When trigonal Ge2Mg2SeTe3 [P3m1, trigonal] is calculated with r2SCAN+rVV10, the formation energy per atom is -0.37 eV/atom.

When Sc3AuIn2 [P4/mmm] is calculated with DFT-PBEsol, the formation energy per atom is -0.60 eV/atom.

We ran RPA@r2SCAN on hexagonal CaAu2 [P6/mmm, hexagonal] and found that its formation energy per atom is -0.65 eV/atom.

We ran DFT-HSE06 on rhombohedral MgGeN2 [R-3m, rhombohedral] and found that its formation energy per atom is -0.37 eV/atom.